At the r2SCAN+rVV10 level, Ta$_2$Bi$_4$O$_{11}$ (space group P-1, triclinic) shows a maximum acousto-optic figure of merit M$_2$ for longitudinal waves of 17.51 10⁻¹⁵ s³/kg, a highest value of the Brillouin figure n⁷p²/(ρv) of 811.8 10⁻⁹ m² s/kg, a pressure dependence of the mean index of refraction d⟨n⟩/dP of 8.01 10⁻³ per GPa and a highest photoelastic stress coefficient of 12.3 per TPa.